Simulation summary

crystal & symmetry & system & functional & remark & result \\
\hline
monoclinic Ga$_2$O$_3$ & - & manganese at an interstitial site, Δμ$_i$ = 0 for all elements, relative to the elemental phases & r2SCAN with HSE06 band edges & a lower state may be missing; not checked against measurements & formation energy (E$_F$ = E$_g$/2) -0.05 eV; q minimizing the formation energy E$_f$(q) at E$_F$ = E$_g$/2 above the VBM 2 e \\
Ta & Im$\bar{3}$m & freestanding 3.98 nm (110) film, conduction along [001] at 300 K, 17 atomic planes thick & PBEsol + non-self-consistent spin-orbit coupling on rescaled r2SCAN geometries & not checked against measurements & conductance per unit width in the ballistic limit (Fermi energy shifted by -0.2 eV) 96.7 G₀/nm; conductance per unit width in the ballistic limit (Fermi energy shifted by -0.1 eV) 92.5 G₀/nm; conductance per unit width in the ballistic limit (Fermi energy shifted by +0.1 eV) 81.8 G₀/nm; conductance per unit width in the ballistic limit (Fermi energy shifted by +0.2 eV) 76.9 G₀/nm \\